{"formula": "Re₂C (101̄0)", "sg": "P6₃/mmc, No. 194", "case": "9.9 Å thick film", "xc": "PBEsol", "DOS within ~0.2 eV of E_F [states/eV per atom]": 0.492}
{"formula": "VAlBi", "sg": "P3112", "xc": "PBE", "unit-cell parameter a [angstrom]": 5.195, "cell length c [angstrom]": 7.244, "mass per unit volume [g/cm^3]": 8.441, "nearest-neighbor distance averaged over all atoms [angstrom]": 2.824, "mean interatomic distance between bismuth and its 14 nearest neighbouring atoms [angstrom]": 3.118}
{"formula": "ZnSiBi2", "sg": "I-42d", "xc": "r²SCAN", "mean atomic volume [Å³/atom]": 31}
{"formula": "BaAu₂O₄", "sg": "I4₁/a, No. 88", "case": "neutral barium vacancy (VBa), 28-atom simulation cell", "xc": "PBE+D3(BJ)", "net spin magnetic moment per cell [Bohr magnetons]": 2.001, "maximum local spin moment [Bohr magnetons]": 0.111}
{"formula": "TaNbTe₈", "sg": "P422, No. 89", "xc": "PBE", "Hill shear modulus [GPa]": 22.06, "Hill Young's modulus E_H [GPa]": 54.47, "frequency of the highest optical mode at Γ in the computed cell [1/cm]": 213.8, "isotropic Poisson ratio (VRH)": 0.235, "longitudinal wave speed c_L in a polycrystal [km/s]": 3.037, "transverse acoustic velocity v_T in polycrystalline form [km/s]": 1.788}
{"formula": "CaAsTe₃", "sg": "R3̄, No. 148", "xc": "PBE+D3(BJ)", "unit-cell parameter a [angstrom]": 7.299, "cell length c [angstrom]": 21.23, "mass per unit volume [g/cm^3]": 5.064, "nearest-neighbor distance averaged over all atoms [angstrom]": 2.683, "average interlayer spacing [angstrom]": 7.077}
{"formula": "TiSn₂SiO₈", "sg": "C2/m, No. 12", "xc": "PBE", "remark": "doubtful", "electron effective mass m* [m0]": 1.78}
{"formula": "Pt4Al3Ge", "sg": "R3", "xc": "PBEsol", "DOS within ~0.4 eV of E_F [states/eV per atom]": 0.239}
{"formula": "Y₄SeSTe₄", "sg": "Imm2, No. 44", "case": "neutral yttrium vacancy (VY) (next to 1 S and 2 Se), relative to the pure elements, supercell of 30 atoms", "xc": "r2SCAN+D3(BJ)", "remark": "doubtful: it includes the strain energy of another functional's geometry", "defect formation energy [eV]": 5.7}
{"formula": "HfTi₂N₃ (110)", "sg": "I4/mmm, No. 139", "case": "6.5 Å thick film", "xc": "PET-MAD-S 1.6 (machine-learned potential)", "specific surface energy [J/m²]": 1.4}
{"formula": "NbW₂CrP₂", "sg": "P4mm, No. 99", "case": "titanium-for-niobium substitution (TiNb), 1 of 4 replaced", "xc": "PBE", "DOS within ~0.4 eV of E_F [states/eV per atom]": 0.533}
{"formula": "alpha-Ga₄GeO₈", "sg": "C2/m, No. 12", "case": "zinc-for-gallium substitution (ZnGa) (6-fold site), 1 of 8 replaced", "xc": "PBE", "substitutional energy [eV]": 2.9}
{"formula": "Bi₃SbS₂Te₂Se₂", "sg": "Cm, No. 8", "xc": "r2SCAN+rVV10", "mean atomic volume [Å³/atom]": 30}
{"formula": "KSbO₃", "sg": "R3̄, No. 148", "xc": "r²SCAN", "formation enthalpy [eV/atom]": -1.8}
{"formula": "naquite (FeSi)", "experiment": "formation enthalpy = -19 kcal/mol (298 K)", "xc": "SevenNet-0 (machine-learned potential)", "formation enthalpy [eV/atom]": -0.6}
{"formula": "TiMo2Si6", "sg": "C222", "case": "(001) surface, 6.5 Å film", "xc": "PBE", "remark": "doubtful: it includes the strain energy of another functional's geometry", "specific surface energy [J/m²]": 2.1}
{"formula": "CsI", "case": "slab model of the (001) surface, thickness of about 8 Å, with substitution of the outermost Cs by Tl", "xc": "PBEsol", "nearest-neighbor distance averaged over all atoms [angstrom]": 3.132, "thickness excluding van der Waals radii [angstrom]": 3.137, "minimum distance d_min from a substitution site to any atom in the rest of the slab [angstrom]": 3.132}
{"formula": "NbS₂", "case": "chlorine-for-sulfur substitution (ClS) in a sheet, 1 of 24 replaced", "xc": "PBEsol", "DOS within ~0.4 eV of E_F [states/eV per atom]": 0.435}
{"formula": "InAl₃N₄ (010)", "sg": "Cm, No. 8", "case": "6.4 Å thick film", "xc": "HSE06@PBE", "theoretical E_g (direct) [eV]": 2.951}
{"formula": "β-NaAlO₂ (010)", "case": "7.1 Å thick film", "xc": "PBEsol", "remark": "doubtful: it includes the strain energy of another functional's geometry", "specific surface energy [J/m²]": 1.5}
{"formula": "VSe₂", "sg": "P3̄m1, No. 164", "case": "arsenic-for-selenium substitution (As_Se), doped at 1 in 16, biaxially strained by +1.5% in the (0001) plane", "xc": "LDA", "remark": "doubtful", "net spin magnetic moment per cell [Bohr magnetons]": 0.213}
{"formula": "Ba3Al2Si2", "sg": "Immm", "case": "(010) surface, 7.7 Å film", "xc": "r²SCAN", "remark": "doubtful: it includes the strain energy of another functional's geometry", "specific surface energy [J/m²]": 0.8}
{"formula": "Na₄OBr₂ (001)", "sg": "I4/mmm, No. 139", "case": "7.3 Å thick film", "xc": "HSE06@PBE", "theoretical band gap [eV]": 3.8}
{"formula": "TiSnS₄", "sg": "C2/m, No. 12", "case": "nanosheet, 2 monolayers", "xc": "PBE", "work function Φ [eV]": 6.3}
{"formula": "PtNiSi₂ (100)", "sg": "Pmn2₁, No. 31", "case": "10.5 Å thick film", "xc": "PBEsol", "specific surface energy [J/m²]": 1.9}
{"formula": "chalcopyrite CuInSe₂ (110)", "case": "6.1 Å thick film", "xc": "PBE", "remark": "doubtful: it includes the strain energy of another functional's geometry", "specific surface energy [J/m²]": 0.4}
{"formula": "zincblende GaSb (110)", "case": "13.2 Å thick film", "xc": "PBE", "specific surface energy [J/m²]": 0.5}
{"formula": "TiSi (010)", "sg": "Cmmm, No. 65", "case": "10.5 Å thick film", "xc": "revPBE", "remark": "doubtful: it includes the strain energy of another functional's geometry", "specific surface energy [J/m²]": 1.0}
{"formula": "MoSTe", "sg": "P6₃mc, No. 186", "case": "nanosheet, 1 ML", "xc": "PBE+D3(BJ)", "cleavage energy E_cl [J/m²]": 0.7}
{"formula": "Ge₂BiSb₃Te₈", "sg": "Cm, No. 8", "case": "nanosheet, 1 ML", "xc": "r2SCAN+rVV10", "remark": "doubtful", "VBM depth below vacuum [eV]": 4.7}
{"formula": "Ga₄TeSeS₂", "case": "nanosheet", "xc": "PBE", "hole effective mass (harmonic mean over directions) [m0]": 0.209}
{"formula": "WVN₂ (101̄0)", "sg": "P3̄m1, No. 164", "case": "4.9 Å thick film", "xc": "PET-MAD-S 1.6 (machine-learned potential)", "specific surface energy [J/m²]": 2.2}